Simulation summary

At the PBEsol on HSE06 geometries level, Mg on Ga's site next to P on N's site in wurtzite GaN (P63mc) (charge 0, spin 1/2, about C3v symmetry, nucleus: Ga with 4 N at 1.91 to 1.96 Å, 3.74 Å from the atom with the most spin, mean of 6 alike) (remark: the isotropic part lacks core polarization) shows a Fermi contact term for ⁶⁹Ga of -8.95 MHz and an axial hyperfine coupling constant b of ⁶⁹Ga (with A∥ = a + 2b) of 0.31 MHz.